DFT results

Q: What does r2SCAN meta-GGA give for Zr₂GeSiSbTe (space group P-4m2)?
A: The net magnetic moment is 0.00 μB per atom.

Q: What does r2SCAN meta-GGA give for TiB₄ (space group R-3m)?
A: The net magnetic moment is 0.00 μB per atom.

Task: estimate the r2SCAN meta-GGA result for Bi2GeTeO8 (space group I-4).
Answer: net magnetic moment 0.00 μB per atom

Task: estimate the r2SCAN+U result for Ba4Cu3O7 (space group I-43m).
Answer: net magnetic moment 0.00 μB per atom

Q: What does r2SCAN+rVV10 give for HgZn4BeTe6 (space group Cm)?
A: The net magnetic moment is 0.00 μB per atom.

Task: estimate the r2SCAN+rVV10 result for IrMgAc₃ (space group Imm2).
Answer: net magnetic moment 0.00 μB per atom

Task: estimate the r2SCAN+rVV10 result for TcBi₂₂PbAs₈Se₂₄ (space group P1).
Answer: net magnetic moment 0.00 μB per atom

Task: estimate the r2SCAN+rVV10 result for CdHg₂MgS₄ (space group I-42m).
Answer: net magnetic moment 0.00 μB per atom

Q: What does r2SCAN meta-GGA give for CaGe₂S₅ (space group Cmce)?
A: The net magnetic moment is 0.00 μB per atom.

Task: estimate the r2SCAN meta-GGA result for Mo₃K₂O₁₀ (space group C2/c).
Answer: net magnetic moment 0.00 μB per atom

Q: What does r2SCAN+rVV10 give for TaNaB₃ (space group R-3m)?
A: The net magnetic moment is 0.00 μB per atom.

Task: estimate the r2SCAN+rVV10 result for Sn₂Zn₅Si₃N₁₀ (space group I-4).
Answer: net magnetic moment 0.00 μB per atom